Simulation summary

InGaAl2Sb4 [No. 25]
functional: PBEsol
calculated VBM–CBM gap: 0.44 eV

Cd8S7Se [P3m1]
functional: HSE06@PBE
calculated VBM–CBM gap: 1.48 eV